Calculated properties

With r²SCAN, we obtain for Cu4KRb3O4 (Imm2, no. 44) an electron band mass of 1.06 m0.
Calculations on Ba2PbV6O18 (C222) with HISS yield an electron band mass of 2.70 m0.
With TPSS, we obtain for HHgOF (Pnma) an electron band mass of 0.45 m0.
With LDA, we obtain for SrIn2Cl2Br2 (C2/m, no. 12) an electron band mass of 0.56 m0.
Calculations on Li2GeSSe2 (Cmc21, no. 36) with HISS yield an electron band mass of 0.57 m0.
Calculations on zinc indium selenide (P-42m, no. 111) with vdW-DF3-opt1 yield an electron band mass of 0.10 m0.
Calculations on ZnPb2SeTe2 (I-4m2, no. 119) with GGA-PBEsol yield an electron band mass of 0.53 m0.
With GGA-PBEsol, we obtain for BiSbS2O6F2 (Pm, no. 6) an electron band mass of 0.72 m0.